Calculated properties

r²SCAN gives CGe3Si2 [No. 44] a formation energy of 0.30 eV per atom. SevenNet-l3i5 (machine-learned potential) gives RbCdInBr6 [P312] a formation energy of -1.17 eV per atom. PBEsol predicts that ordered GaP0.25As0.5Sb0.25 [No. 82] has a formation energy of -0.26 eV per atom. PBEsol predicts that BrHIK [No. 186] has a formation energy of -1.00 eV per atom. LDA gives Ga2N2Ti3V [No. 156] (remark: doubtful: it includes the strain energy of another functional's geometry) a formation energy of -1.33 eV per atom. LDA predicts that AlB5N6 [No. 146] has a formation energy of -1.43 eV per atom. r²SCAN gives BeS3TeZn3 [No. 8] a formation energy of -0.87 eV per atom. r²SCAN predicts that Hf2B [R-3m] has a formation energy of -0.51 eV per atom. PBEsol gives In2N4SiZn [No. 121] a formation energy of -0.39 eV per atom. HSE06 predicts that La3S6Y [No. 156] has a formation energy of -2.34 eV per atom. Experimentally, TiC (Fm-3m) has a formation enthalpy of -184.6 kJ/mol. r²SCAN gives TiC [P-6m2] a formation energy of -0.32 eV per atom. TM predicts that LiScTe2 [P3m1] has a formation energy of -1.19 eV per atom. r²SCAN+D4 gives AsIn4NP2 [No. 8] (remark: doubtful: it includes the strain energy of another functional's geometry) a formation energy of -0.21 eV per atom. SCAN+rVV10 predicts that ordered Ga0.75Al0.25As0.5P0.5 [No. 25] has a formation energy of -0.46 eV per atom. TM predicts that CoCuHfSi2 [No. 119] has a formation energy of -0.64 eV per atom. PBEsol predicts that As2B3InP2 [No. 38] has a formation energy of 0.18 eV per atom. PBEsol predicts that La5O12Ta2 [No. 12] has a formation energy of -3.35 eV per atom. BEEF-vdW predicts that ordered In0.25Ga0.25Al0.5Sb0.75As0.25 [No. 8] has a formation energy of -0.19 eV per atom. r²SCAN gives BaCuGa3 [I4mm] a formation energy of -0.39 eV per atom. SevenNet-l3i5 (machine-learned potential) predicts that CdHg5Te6 [No. 157] has a formation energy of -0.22 eV per atom. LDA gives ordered Ga0.5Al0.25In0.25As0.75Sb0.25 [No. 8] a formation energy of -0.27 eV per atom. rVV10 gives MgLa2ZrO6 [C2/m] (remark: doubtful: it includes the strain energy of another functional's geometry) a formation energy of -3.55 eV per atom. MS1 gives MoSi2V [No. 25] a formation energy of -0.16 eV per atom. MACE-MPA-0 (machine-learned potential) gives HfPt2Au [P4/mmm] a formation energy of -0.79 eV per atom.